We ran DFT-r2SCAN on Hg2MgSSe2 in P3m1, trigonal and found that its volume is 21.9 Å³ per atom.
When CrO6Sr2Ta in P4/mcc, tetragonal is calculated with PBEsol+U (remark: not the ground state), the net moment is 0.30 μB per atom.
We ran DFT-PBEsol on Cl3CsGa in Fm-3m, cubic and found that its volume is 27.7 Å³ per atom.
We ran TPSS on MgSnPSb in I212121 and found that its volume is 29.9 Å³ per atom.